cubic gallium arsenide, As_Ga–Zn_Ga, charge -1 by DFT-r2SCAN (remark: such values missed their lab check; one k-point can split like atoms by about 0.3 eV) -> defect-induced change in the 3d binding energy of one arsenic atom 1.4 Å from the center of the defect (initial-state model, relative to the perfect crystal) -0.17 eV, defect-induced change in the 3d binding energy of one arsenic atom 2.0 Å from the center of the defect (initial-state model, relative to the perfect crystal) 0.64 eV, initial-state As 3d core-level binding energy shift relative to the pristine crystal, averaged over 2 atoms at 3.2 Å from the defect center (lower value of 2 inequivalent site types at that distance) -0.51 eV, arsenic 3d initial-state chemical shift in binding energy, referenced to the perfect lattice and averaged over the 2 atoms in the higher-valued of 2 distinct sets lying 3.2 Å from the centre of the defect -0.20 eV, defect-induced change in the 3d binding energy of one arsenic atom 4.3 Å from the center of the defect (initial-state model, relative to the perfect crystal) -0.49 eV, defect-induced change in the 3d binding energy of one arsenic atom 4.4 Å from the center of the defect (initial-state model, relative to the perfect crystal) -0.15 eV